DFT results

1. BBa12Ca7Mo8O48Sr4 in P1: HSE06 hybrid DFT calculated band gap Eg 1.37 eV
2. CaCdO2 in R-3m: r2SCAN meta-GGA magnetic moment 0.00 Bohr magnetons per atom
3. ordered Hf0.5Ti0.5Pd in I4/mmm, (112) surface plane: r2SCAN meta-GGA surface energy γ 1.63 J/m^2
4. PdRu3V8 in P4/mmm: r2SCAN meta-GGA mean atomic volume 13.4 Å3/atom
5. GeHfS in P4/nmm: r2SCAN+rVV10 magnetic moment 0.00 Bohr magnetons per atom
6. Cu14H16Ni15Ti in P4: r2SCAN meta-GGA theoretical density 8.32 g/cm³, E_hull (compound itself excluded from the hull) 28 meV/atom, cohesive energy (E_coh) 3.64 eV per atom, DOS at the Fermi level 0.32 per eV per atom
7. AcO4Ta in I41/a, (114) surface plane: r2SCAN meta-GGA surface energy γ 0.96 J/m^2
8. Cu2MgGeTe4 in I-4, interstitial H: the study of a defect (r2SCAN, against HSE06's band edges) ΔHf of the defect at EF = E_VBM + Eg/2 in its most favorable growth limit 1.61 eV
9. Ba2ScSn2Zr in P-4m2: r2SCAN+rVV10 modulus of rigidity (G) 20 GPa, E-modulus 50 GPa
10. Mg8MoSb15Sn7Te in P1: r2SCAN+rVV10 theoretical density 4.69 g/cm³, E_hull (compound itself excluded from the hull) 118 meV/atom, cohesive energy (E_coh) 2.92 eV per atom
11. O4Y2 in C2/m: HSE06 hybrid DFT calculated band gap Eg 5.74 eV
12. Ac3AsNSb in Pnma: r2SCAN+rVV10 ΔEf -1.54 eV per atom